clean (0001) surface of ruthenium, reaction Ru(tmm)(CO)3 → C7H5O3Ru* + H* (by C-H scission; Ru(tmm)(CO)3 = tricarbonyl(trimethylenemethane)ruthenium) at a full inhibitor layer of imidazole (bound by imidazole → C3H3N2* + ½ H2; 4.4 per nm²), less one molecule per cell,, 1.57 nm² surface unit cell, gas-phase pressure of 10 Pa; transition-state theory on optB88-vdW//r²SCAN+rVV10 (remark: not checked against measurements; assumes that the H is carried off; the top may be a constrained point on the way into the layer; with estimated vibrations); common logarithm of the net per-site reaction rate in s⁻¹ at 150 °C, competition from other reactions ignored -0.5; common logarithm of the net per-site reaction rate in s⁻¹ at 250 °C, competition from other reactions ignored -0.7; common logarithm of the net per-site reaction rate in s⁻¹ at 350 °C, competition from other reactions ignored -0.7